Simulation summary

formula, symmetry, case, theory, result, experimental value
Zr7AgGa2, P4/mmm, "neutral Zr monovacancy (VZr), Zr-rich growth conditions", PBEsol, formation energy 1.8 eV, -
RbBa2Pt8, R3m, -, r2SCAN, shear modulus 52 GPa; Young's modulus 135 GPa, -
HfNbO3N, P-1, -, r2SCAN, density 8.26 g/cm³; energy above competing phases 63 meV/atom; cohesive energy 7.18 eV/atom, -
NiZr8As4Te8, R-3m, -, r2SCAN, density 6.69 g/cm³; energy above competing phases 38 meV/atom; cohesive energy 4.90 eV/atom; states at Fermi level 0.44 per eV per atom, -
hexagonal ZnTe, P63mc, (21-30)-oriented surface, r2SCAN, surface energy 0.3 J/m², "ZnTe (F-43m): surface energy 0.56 J/m² ((110) face, fracture energy, fracture experiments)"
FeV3N4, P63/mmc, -, r2SCAN, density 6.47 g/cm³; energy above competing phases 47 meV/atom; cohesive energy 5.74 eV/atom; states at Fermi level 0.24 per eV per atom, -
Cd4(SH)S3Br, P21/m, -, HSE06, calculated band gap 2.6 eV, -
GaAl2Te3, C2/m, -, HSE06+D3, formation energy -0.4 eV per atom, -